At the PBEsol level, hexagonal InTiZrC (P-6m2) shows a resistivity of a square wire of width 8 nm at 300 K of 18.8 μΩ·cm.
According to r²SCAN, Ca4Si3O9(OH)2 (Ama2) has a static ε<sub>r</sub> of 7.8.
At the r²SCAN level, LaNiPO (P4/nmm) shows an e-ph-limited resistivity at 300 K, minimised over current direction of 39.42 μΩ·cm.
At the r2SCAN+rVV10 level, Mg2Pt3CuBi3 (P3m1) shows a magnetic moment per atom of 0.00 μ_B/atom.
According to PBE, orthorhombic Pt<sub>6</sub>TaHf (Pmm2) has a crystallographic density D<sub>x</sub> of 19.58 g/cm^3, an E<sub>hull</sub> (compound itself excluded from the hull) of 43 meV per atom, an atomization energy per atom of 6.82 eV per atom and a density of states at the Fermi level of 0.54 per eV per atom.
According to r²SCAN, Tm6Zn23 (Fm-3m) has a formation energy from the elements of -0.35 eV per atom.
At the r²SCAN level, LaTc2Si2 (I4/mmm) shows a calculated bandgap energy of 0.00 eV.
According to r2SCAN+rVV10, monoclinic YCCl (C2/m) has a crystallographic density D<sub>x</sub> of 3.84 g/cm^3, an E<sub>hull</sub> (compound itself excluded from the hull) of 17 meV per atom, an atomization energy per atom of 6.00 eV per atom and a density of states at the Fermi level of 0.24 per eV per atom.
According to r2SCAN+rVV10, YKGeS4 (P21) has a formation energy from the elements of -1.47 eV per atom.
At the rev-vdW-DF2 level, K2OsO2Cl4 (I4/mmm) shows a magnetic moment per atom of 0.00 μ_B/atom.
At the Boltzmann equation in PET-MAD, on a structure that the potential relaxed and DFT didn't level, hexagonal GaBa<sub>3</sub>N<sub>3</sub> (P6<sub>3</sub>/m) (temperature: 300) shows an average κ<sub>L</sub> at 300 K (MLIP, BTE) of 2.14 W/m-K, a κ<sub>ph</sub> at 300 K along the most thermally conductive direction, from the BTE using a machine learning potential (MLP) of 3.13 W/m-K, a κ<sub>L</sub> along the lowest-κ direction at 300 K (MLIP, BTE) of 1.64 W/m-K, a lattice thermal conductivity anisotropy ratio κ<sub>max</sub>/κ<sub>min</sub> at 300 K (BTE, machine-learned potential) of 1.90, an isotropic average of κ<sub>l</sub> at 300 K in the absence of isotopic disorder (MLFF-based Boltzmann transport calculation) of 2.15 W/m-K and a phonon ⟨Γ/ω⟩ at 300 K (MLIP, BTE) of 3.5 %.
At the r2SCAN+U level, trigonal FeLaF<sub>6</sub> (P3) shows a magnetic moment per atom of 0.00 μ_B/atom.